{"formula": "amorphous indium gallium zinc oxide with an atomic ratio of In:Ga:Zn = 4:1:1", "case": "O atom (bonded to 4 In; 3.56 Å from the defect) at an O vacancy holding one H (charge -1; as H on metal; the missing O was bonded to 3 In and 1 Zn; nearest metals Zn at 1.6 Å, In at 2.1 Å, In at 2.2 Å, In at 3.6 Å and In at 3.7 Å)", "xc": "HSE06 on r²SCAN geometries", "remark": "such values missed their lab check; a learned potential made the glass; it may ionize in a larger cell; metals trap two of the electrons, and in HSE06 such forms are almost never as stable as charge +1; includes a lasting rearrangement of the glass; the sign means little, as η is near 1", "C_Q(¹⁷O) [MHz]": -2.03}
{"formula": "a-InGaZnO₄ model prepared by cooling at 270 K/ps", "case": "O atom (bonded to 1 In, 2 Ga and 1 Zn; 3.79 Å from the defect) at an O vacancy (charge +2; the missing O was bonded to 2 In and 1 Ga; nearest metals Ga at 2.1 Å, In at 2.4 Å, In at 2.8 Å, Ga at 3.5 Å and In at 3.8 Å)", "xc": "LAK on r²SCAN geometries", "remark": "such values missed their lab check; a learned potential made the glass; includes a lasting rearrangement of the glass", "C_Q(¹⁷O) [MHz]": -2.31}
{"formula": "amorphous indium gallium zinc oxide with an atomic ratio of In:Ga:Zn = 3:1:1", "case": "O atom (bonded to 2 In, 1 Ga and 1 Zn; 2.89 Å from the defect) at interstitial H (charge +1; as a hydroxyl; nearest metals In at 2.6 Å, Zn at 2.7 Å, In at 2.7 Å, Ga at 2.7 Å and In at 2.8 Å)", "xc": "r2SCAN meta-GGA", "remark": "such values missed their lab check; a learned potential made the glass; the sign means little, as η is near 1", "C_Q(¹⁷O) [MHz]": 2.34, "asymmetry parameter of the nuclear quadrupole interaction": 0.96}
{"formula": "amorphous indium gallium zinc oxide with an atomic ratio of In:Ga:Zn = 2:1:1", "case": "O atom (bonded to 2 In and 1 Ga; 3.89 Å from the defect) at interstitial H (charge -1; as a hydroxyl; nearest metals In at 2.5 Å, In at 2.7 Å, Zn at 2.8 Å, Zn at 2.8 Å and In at 2.9 Å)", "xc": "r2SCAN meta-GGA", "remark": "such values missed their lab check; a learned potential made the glass; the structure isn't a minimum in HSE06; metals trap two of the electrons, and in HSE06 such forms are almost never as stable as charge +1; includes a lasting rearrangement of the glass", "C_Q(¹⁷O) [MHz]": 5.42, "asymmetry parameter of the nuclear quadrupole interaction": 0.09}
{"formula": "In₂O₃ (amorphous)", "case": "O atom (bonded to 4 In; 2.95 Å from the defect) at interstitial H (charge -1; as a hydroxyl; nearest metals In at 2.7 Å, In at 2.7 Å, In at 2.8 Å, In at 3.0 Å and In at 3.1 Å)", "xc": "HSE06 on r²SCAN geometries", "remark": "such values missed their lab check; a learned potential made the glass; it may ionize in a larger cell; metals trap two of the electrons, and in HSE06 such forms are almost never as stable as charge +1", "C_Q(¹⁷O) [MHz]": -2.85}
{"formula": "a-In-Ga-O (cation ratio In:Ga = 3:1)", "case": "O atom (bonded to 4 In; 3.19 Å from the defect) at an O vacancy holding one H (charge +1; as H on metal; the missing O was bonded to 3 In; nearest metals In at 2.0 Å, In at 2.1 Å, In at 2.2 Å, In at 3.7 Å and In at 3.7 Å)", "xc": "LAK on r²SCAN geometries", "remark": "such values missed their lab check; a learned potential made the glass", "C_Q(¹⁷O) [MHz]": -0.80}
{"formula": "a-In-Ga-O (cation ratio In:Ga = 2:1)", "case": "O atom (bonded to 3 In and 1 Ga at 2.00 to 2.27 Å), melt-quench model no. 2, without defects", "xc": "HSE06 on r²SCAN geometries", "remark": "such values missed their lab check; a learned potential made the glass", "C_Q(¹⁷O) [MHz]": -2.05}
{"formula": "a-In-Zn-O (cation ratio In:Zn = 1:5)", "case": "O atom (bonded to 4 Zn; 3.61 Å from the defect) at an O vacancy holding one H (charge +1; as H on metal; the missing O was bonded to 1 In and 4 Zn; nearest metals Zn at 1.8 Å, Zn at 2.2 Å, In at 2.2 Å, Zn at 2.6 Å and Zn at 2.7 Å)", "xc": "LAK on r²SCAN geometries", "remark": "such values missed their lab check; a learned potential made the glass", "C_Q(¹⁷O) [MHz]": 3.04}
{"formula": "a-In-Zn-O (cation ratio In:Zn = 5:1)", "case": "O atom (bonded to 3 In; 2.73 Å from the defect) at interstitial H (charge -1; as H on metal; nearest metals Zn at 1.6 Å, In at 1.9 Å, In at 2.9 Å, Zn at 3.1 Å and In at 3.5 Å)", "xc": "LAK on r²SCAN geometries", "remark": "such values missed their lab check; a learned potential made the glass; usually not the lowest form at this charge", "C_Q(¹⁷O) [MHz]": 3.18}
{"formula": "Ga₂O₃ (amorphous)", "case": "O atom (of a hydroxyl; neighbours Ga at 1.85 Å (which has 4 O), Ga at 2.16 Å (5 O); H at 0.985 Å; 0.99 Å from the defect) at an O vacancy holding two H (charge +2; as one H on metal and a hydroxyl; the missing O was bonded to 3 Ga; nearest metals Ga at 1.8 Å, Ga at 1.8 Å, Ga at 2.6 Å, Ga at 3.1 Å and Ga at 3.5 Å)", "xc": "r2SCAN meta-GGA", "remark": "such values missed their lab check; a learned potential made the glass", "C_Q(¹⁷O) [MHz]": 7.91, "asymmetry parameter of the nuclear quadrupole interaction": 0.30}
{"formula": "amorphous In-Ga-Zn oxide (In:Ga:Zn = 1:1:2)", "case": "O atom (bonded to 2 Ga and 1 Zn; to 1 Ga and 2 Zn without the defect; 3.24 Å from the defect) at an O vacancy (charge +2; the missing O was bonded to 2 In and 2 Zn; nearest metals Zn at 2.0 Å, In at 2.4 Å, In at 2.4 Å, Zn at 3.0 Å and Ga at 3.4 Å)", "xc": "LAK on r²SCAN geometries", "remark": "such values missed their lab check; a learned potential made the glass; includes a lasting rearrangement of the glass", "C_Q(¹⁷O) [MHz]": 4.24}
{"formula": "amorphous indium gallium zinc oxide with an atomic ratio of In:Ga:Zn = 1:3:6", "case": "O atom (bonded to 2 Ga and 1 Zn; 3.07 Å from the defect) at an O vacancy (charge +2; the missing O was bonded to 1 Ga and 3 Zn; nearest metals Zn at 2.2 Å, Ga at 2.5 Å, Zn at 2.6 Å, Zn at 2.7 Å and Zn at 3.4 Å)", "xc": "r2SCAN meta-GGA", "remark": "such values missed their lab check; a learned potential made the glass", "C_Q(¹⁷O) [MHz]": 5.37, "asymmetry parameter of the nuclear quadrupole interaction": 0.75}
{"formula": "a-In-Zn-O (cation ratio In:Zn = 2:1)", "case": "O atom (bonded to 2 In and 2 Zn at 2.01 to 2.26 Å), melt-quench model no. 2, without defects", "xc": "LAK on r²SCAN geometries", "remark": "such values missed their lab check; a learned potential made the glass; the sign means little, as η is near 1", "C_Q(¹⁷O) [MHz]": -2.39}
{"formula": "a-In-Zn-O (cation ratio In:Zn = 1:1)", "case": "O atom (bonded to 2 In and 2 Zn; 3.46 Å from the defect) at interstitial H (charge +1; as a hydroxyl; nearest metals Zn at 2.5 Å, Zn at 2.5 Å, In at 2.8 Å, In at 2.9 Å and In at 3.1 Å)", "xc": "LAK on r²SCAN geometries", "remark": "such values missed their lab check; a learned potential made the glass", "C_Q(¹⁷O) [MHz]": 2.16}
{"formula": "amorphous indium gallium zinc oxide with an atomic ratio of In:Ga:Zn = 5:1:6", "case": "O atom (bonded to 3 In and 1 Zn; 2.63 Å from the defect) at an O vacancy holding one H (charge -1; as H on metal; the missing O was bonded to 1 In, 1 Ga and 2 Zn; nearest metals Zn at 1.9 Å, Ga at 1.9 Å, In at 2.2 Å, Zn at 2.3 Å and Zn at 3.4 Å)", "xc": "HSE06 on r²SCAN geometries", "remark": "such values missed their lab check; a learned potential made the glass; it may ionize in a larger cell; metals trap two of the electrons, and in HSE06 such forms are almost never as stable as charge +1", "C_Q(¹⁷O) [MHz]": 2.59}
{"formula": "amorphous indium gallium zinc oxide with an atomic ratio of In:Ga:Zn = 1:4:1", "case": "O atom (bonded to 1 In, 1 Ga and 2 Zn at 1.85 to 2.28 Å), melt-quench model no. 1, without defects", "xc": "r2SCAN meta-GGA", "remark": "such values missed their lab check; a learned potential made the glass", "C_Q(¹⁷O) [MHz]": -3.11, "asymmetry parameter of the nuclear quadrupole interaction": 0.89}
{"formula": "a-Ga-Zn-O (cation ratio Ga:Zn = 2:1)", "case": "O atom (bonded to 1 Ga and 3 Zn at 1.86 to 2.09 Å), melt-quench model no. 1, without defects", "xc": "HSE06 on r²SCAN geometries", "remark": "such values missed their lab check; a learned potential made the glass", "C_Q(¹⁷O) [MHz]": 2.41}
{"formula": "amorphous indium gallium zinc oxide with an atomic ratio of In:Ga:Zn = 1:3:2", "case": "O atom (bonded to 2 Ga and 1 Zn at 1.88 to 2.04 Å), melt-quench model no. 5, without defects", "xc": "r²SCAN with semicore states", "remark": "such values missed their lab check; a learned potential made the glass", "C_Q(¹⁷O) [MHz]": 3.15}
{"formula": "a-Ga-Zn-O (cation ratio Ga:Zn = 1:1)", "case": "O atom (bonded to 1 Ga and 3 Zn at 1.89 to 2.06 Å), melt-quench model no. 1, without defects", "xc": "r2SCAN meta-GGA", "remark": "such values missed their lab check; a learned potential made the glass", "C_Q(¹⁷O) [MHz]": 1.67, "asymmetry parameter of the nuclear quadrupole interaction": 0.86}
{"formula": "amorphous indium gallium zinc oxide with an atomic ratio of In:Ga:Zn = 1:2:1", "case": "O atom (bonded to 2 Ga and 1 Zn; 2.83 Å from the defect) at an O vacancy (charge +2; the missing O was bonded to 3 Ga; nearest metals Ga at 2.0 Å, Ga at 2.1 Å, Ga at 2.2 Å, Zn at 2.7 Å and Zn at 3.1 Å)", "xc": "HSE06 on r²SCAN geometries", "remark": "such values missed their lab check; a learned potential made the glass", "C_Q(¹⁷O) [MHz]": 4.44}
{"formula": "amorphous indium gallium zinc oxide with an atomic ratio of In:Ga:Zn = 1:1:4", "case": "O atom (neighbours Zn at 1.99 Å (which has 4 O), Zn at 2.00 Å (4 O), Zn at 2.02 Å (3 O), Zn at 2.03 Å (3 O); 1.81 Å from the defect) at an O vacancy holding two H (charge 0; as two H on metals; the missing O was bonded to 4 Zn; nearest metals Zn at 1.9 Å, Zn at 2.0 Å, Zn at 2.1 Å, Zn at 2.1 Å and Zn at 3.7 Å)", "xc": "HSE06 on r²SCAN geometries", "remark": "such values missed their lab check; a learned potential made the glass; includes a lasting rearrangement of the glass", "C_Q(¹⁷O) [MHz]": -2.33, "asymmetry parameter of the nuclear quadrupole interaction": 0.08}
{"formula": "amorphous indium gallium zinc oxide with an atomic ratio of In:Ga:Zn = 2:1:2", "case": "O atom (bonded to 3 In and 1 Ga; 2.62 Å from the defect) at interstitial H (charge -1; as H on metal; nearest metals In at 1.9 Å, In at 2.0 Å, Zn at 3.1 Å, Zn at 3.2 Å and In at 3.3 Å)", "xc": "LAK on r²SCAN geometries", "remark": "such values missed their lab check; a learned potential made the glass; the structure isn't a minimum in HSE06; usually not the lowest form at this charge", "C_Q(¹⁷O) [MHz]": 1.57}
{"formula": "amorphous indium gallium zinc oxide with an atomic ratio of In:Ga:Zn = 4:2:3", "case": "O atom (bonded to 3 In; 3.94 Å from the defect) at interstitial H (charge +1; as a hydroxyl; nearest metals Zn at 2.3 Å, In at 2.6 Å, In at 2.6 Å, Zn at 2.6 Å and In at 3.0 Å)", "xc": "r2SCAN meta-GGA", "remark": "such values missed their lab check; a learned potential made the glass; the structure isn't a minimum in HSE06; includes a lasting rearrangement of the glass", "C_Q(¹⁷O) [MHz]": 3.87, "asymmetry parameter of the nuclear quadrupole interaction": 0.83}
{"formula": "a-In-Zn-O (cation ratio In:Zn = 1:3)", "case": "O atom (bonded to 1 In and 4 Zn; 2.99 Å from the defect) at an O vacancy (charge 0; the missing O was bonded to 1 In and 3 Zn; nearest metals Zn at 1.7 Å, Zn at 1.9 Å, In at 2.2 Å, Zn at 2.4 Å and Zn at 3.1 Å)", "xc": "LAK on r²SCAN geometries", "remark": "such values missed their lab check; a learned potential made the glass; it may ionize in a larger cell", "C_Q(¹⁷O) [MHz]": 1.44}
{"formula": "amorphous indium gallium zinc oxide with an atomic ratio of In:Ga:Zn = 2:2:1", "case": "O atom (bonded to 1 In, 1 Ga and 2 Zn; 3.64 Å from the defect) at interstitial H (charge -1; as H on metal; nearest metals Zn at 1.9 Å, In at 1.9 Å, In at 2.1 Å, In at 3.2 Å and In at 3.3 Å)", "xc": "r2SCAN meta-GGA", "remark": "such values missed their lab check; a learned potential made the glass; usually not the lowest form at this charge", "C_Q(¹⁷O) [MHz]": 4.32, "asymmetry parameter of the nuclear quadrupole interaction": 0.52}
{"formula": "amorphous In-Ga-Zn oxide (In:Ga:Zn = 2:3:1)", "case": "O atom (bonded to 3 Ga; 2.62 Å from the defect) at an O vacancy holding one H (charge +1; as H on metal; the missing O was bonded to 1 In, 2 Ga and 1 Zn; nearest metals Ga at 2.0 Å, Ga at 2.2 Å, Zn at 2.2 Å, In at 2.6 Å and Ga at 2.9 Å)", "xc": "HSE06 on r²SCAN geometries", "remark": "such values missed their lab check; a learned potential made the glass; includes a lasting rearrangement of the glass", "C_Q(¹⁷O) [MHz]": 6.18}